DFT results

Q: What does DFT-r2SCAN give for Zn on Si's site in 4H-SiC [P63mc] (4H polytype, hexagonal (h) Si site, charge -1, 1 unpaired electron) (remark: rough, as its electronic state depends on the k-points)?
A: The distance between Zn and its nearest C neighbour is 2.00 Å, the bond-stretching force constant k between Zn and its nearest C neighbor is 7.4 eV/Å², the distance from Zn to each of its 2nd to 3rd closest C neighbors is 2.01 Å, the Zn–C stretching force constant for the 2nd to 3rd nearest C atoms is 6.5 eV/Å², the 4th shortest Zn–C interatomic distance is 2.13 Å and the spring constant along the line from zinc to the 4th closest carbon atom is 2.0 eV/Å².